Calculated properties

Q: What does ωB97M-V/SMD//B3LYP-D4 give for the third transition state in the aqueous cleavage of the Ge-Ge bond of Ge(GeH3)(OH)F-GeH3 (a cluster model of germanium) by HF2⁻ (3 further explicit waters, etchant at 1 mol/L, associative path; at this point: H transfer)?
A: The partial charge on the central Ge from IAO population analysis is 1.43 e and the intrinsic atomic orbital (IAO) charge of the departing germanium is -0.19 e.

Q: What does ωB97M-V/SMD//B3LYP-D4 give for the third transition state in the aqueous cleavage of the Ge-Ge bond of GeH(GeH3)(OH)-GeH3 (a cluster model of germanium) by water (helped by NH3) (3 further explicit waters, etchant at 1 mol/L, associative path; at this point: H transfer)?
A: The partial charge on the central Ge from IAO population analysis is 1.01 e and the intrinsic atomic orbital (IAO) charge of the departing germanium is -0.08 e.